compound  symmetry  case  theory  result
orthorhombic SnAg₂Cu₂Sc  Imm2  1/1 SL  rMS-RPBEl  near-Fermi-level density of states (DOS, window half-width ≈ 0.4 eV) 0.515 states/eV per atom
tetragonal SnHgBa₂  P4/mmm  -  r²SCAN  ΔE_f -0.7 eV atom⁻¹
K2ScInO4  P-6m2  2 + 2 superlattice  GGA-PBEsol  strong-absorption edge at α = 10 × 10⁴ cm⁻¹ 4.252 eV; optical reflectivity at a wavelength of 589 nm 12.75 %; refractive index at a wavelength of 589 nm 2.111; extinction coefficient k at 589 nm 0.000; refractive index at a wavelength of 193 nm 2.164; extinction coefficient k at 193 nm 0.773
Al6BiSbTe4  P4/nmm  2 + 2 superlattice  GGA-PBEsol  near-Fermi-level density of states (DOS, window half-width ≈ 0.4 eV) 0.350 states/eV per atom
orthorhombic BSiGeAs  I2₁2₁2₁  1/1 SL  GGA-PBEsol  ΔE_f 0.0 eV atom⁻¹
MoNi3  P4/mmm  -  LDA (VWN)  near-Fermi-level density of states (DOS, window half-width ≈ 0.4 eV) 1.527 states/eV per atom
Ga4Se3STe2  Cm  -  HSE  Ga–neighbour distance averaged over the 4 closest atoms 2.461 Å
rhombohedral indium(I) sulfide (In₂S)  R3̄m  -  HSE  atomic volume 25 Å³ per atom